crystal  system  theory  remark  result
the reaction Cu(acac)2* → Cu(acac)* + acac* on Al-terminated θ-CuAl2(001) precovered with 2.7 C2H5 per nm²  1.83 nm² cell, acac: acetylacetonate  rev-vdW-DF2  the saddle has no imaginary mode on a rigid slab; the surface itself rearranges  transition-state Cu–O bond length for the bond being broken 3.31 Å; net QTAIM charge on the adsorbate in the transition state -3.27 e; ZPE difference between transition state and initial state 0.01 eV
surface reaction Cu(acac)2(ads) + H(ads) → Cu(acac)(ads) + Hacac(ads) on Cu(111)  Hacac: acetylacetone (enol), acac: acetylacetonate  rev-vdW-DF2  the saddle is only one stage's, and another may be higher; DFT didn't follow the whole path  transition-state Cu–O bond length for the bond being broken 2.03 Å; O-H separation at the saddle point for the nascent bond 1.48 Å; magnitude of the TS imaginary frequency with the slab atoms held fixed 793 cm⁻¹; net QTAIM charge on the adsorbate in the transition state -0.37 e; ZPE difference between transition state and initial state -0.04 eV